DFT results

PBEsol predicts that the (010) surface plane of calcium bismuth oxide (CaBiO3) (space group P21/c, monoclinic) (6.0 Å thick film) has a calculated E_g (direct) of 1.193 eV.
PBEsol predicts that neutral Sb on the Ga site (SbGa) (next to 3 As and 3 Sb) in As2 Ga3 In4 Sb5 (space group P1, triclinic) (28 atoms per supercell) has a mean outward NN displacement Δr around the defect of 0.129 angstrom and a maximum displacement of a host atom from its unrelaxed position of 0.231 angstrom.
r2SCAN+rVV10 gives sulvanite-type Cu3VSe4 a calculated largest energy gap near the Fermi level of 0.985 eV and a calculated HOMO-LUMO energy gap ΔE_HL of 0.985 eV.
PET-OMAD-S (machine-learned potential) gives an As-on-Se substitution (AsSe) (next to 3 Ta) in Hf1 S2 Se2 Ta1 (space group Cm, monoclinic) (1-in-12 replacement) (remark: doubtful: it includes the strain energy of another functional's geometry) an energy of substitution of 1.22 eV.